Calculated properties

Hf4 Mg1 N5 (Immm, no. 71) was studied in DFT-PBEsol, where its elastic Debye temperature equals 570.3 K. Within DFT-PBEsol, LaGaO3 (Imma) is found to have an elastic Debye temperature of 465.1 K. HfRhP (Pnma) was studied in DFT-PBEsol, where its elastic Debye temperature equals 424.6 K. Li2HgSnS2Se2 (Fmm2) was studied in DFT-HSE06, where its elastic Debye temperature equals 212.9 K. Within DFT-PBEsol, Nb1 Ni2 Rh1 (P4/mmm, no. 123) is found to have an elastic Debye temperature of 489.9 K. Hf4TeS (P-6m2) (P-6m2 order with 50% unlike pairs) was studied in PET-OMAD-S (machine-learned potential), where its elastic Debye temperature equals 284.5 K. Ca1 K2 O7 Ta2 (I4/mmm, no. 139) was studied in DFT (LDA), where its elastic Debye temperature equals 453.2 K. Within DFT-r2SCAN, D022-MgAl<sub>3</sub> is found to have an elastic Debye temperature of 515.8 K. O1 P1 U1 (P4/nmm, no. 129) was studied in DFT-r2SCAN (remark: doubtful), where its elastic Debye temperature equals 369.5 K. Within DFT-r2SCAN, Bi1 Sc5 Se4 (Immm, no. 71) is found to have an elastic Debye temperature of 324.8 K. Within DFT-PBEsol, Cd2 Mg1 Pb3 Sc6 (C2/m, no. 12) is found to have an elastic Debye temperature of 259.6 K. Within DFT-r2SCAN, WIr2Co (Ama2) is found to have an elastic Debye temperature of 423.5 K.